## a single Mo adatom on Mo(110) with Cr in a quarter of its top layer
transition-state theory on r²SCAN+rVV10 with PBEsol's prefactor results
remark: not checked against measurements; the added element's arrangement is assumed; the prefactor is assumed, and may be tenfold off
rate per path of exchange with a surface atom (25 °C): 3.3e-23 s⁻¹
rate per path of exchange with a surface atom (100 °C): 3.3e-16 s⁻¹
rate per path of exchange with a surface atom (250 °C): 3e-08 s⁻¹
rate per path of exchange with a surface atom (400 °C): 0.00080 s⁻¹

## cyclo[CH2CH2CH2CHCHCH] adsorbed on Mo/Si-terminated tetragonal MoSi2(110)
optB88-vdW//rev-vdW-DF2 results
remark: the same calculation in rev-vdW-DF2 missed its lab check
formation energy (against CH4(g) and H2(g)): 4.53 eV

## α-cristobalite SiO2(101) surface with 4.9 F atoms per nm², Cl atom (bonded to Al) of intact adsorbed AlMe2Cl, 0.61 nm⁻² coverage
HSE06 ΔSCF on r²SCAN+rVV10 geometries results
remark: its lab check passed, but had no case like this
core-level Cl 2p3/2 binding energy (from the vacuum level of the adsorbate-free surface, calibrated to one measured line): 204.57 eV

## gaseous RuO2H, name: hydridodioxoruthenium
ωB97M-V//ωB97X-D3(BJ) results
Ru 4d share of the extra electron's orbital in the relaxed anion: 63 %
Ru 5s share of the extra electron's orbital in the relaxed anion: 20 %
O 2p share of the extra electron's orbital in the relaxed anion: 11 %
H 1s share of the extra electron's orbital in the relaxed anion: 5 %
root-mean-square radius of the extra electron's orbital in the relaxed anion: 1.4 Å